Formula  Theory  Remark  Decadic logarithm of the forward rate coefficient in s⁻¹ at 200 °C  Decadic logarithm of the forward rate coefficient in s⁻¹ at 300 °C  Decadic logarithm of the forward rate coefficient in s⁻¹ at 400 °C  log10 of the reverse reaction rate per site in s⁻¹ at unit coverages and 300 °C
reaction Ni(CH3NC(CH3)NCH2)* → Ni* + CH3NC(CH3)NCH2* on Ni-terminated δ-Ni2Si(100) (axes b < a < c)  harmonic transition-state theory on r2SCAN+rVV10//rev-vdW-DF2  the same calculation in rev-vdW-DF2 missed its lab check on barriers  8.6  9.3  9.9  9.7